Q: What does DD-RSH-CAM give for an interstitial chromium atom in aluminium antimonide (remark: the guest may have taken a host atom's site)?
A: The distance from the Cr atom to its nearest neighbour, Al (charge -1) is 2.58 Å.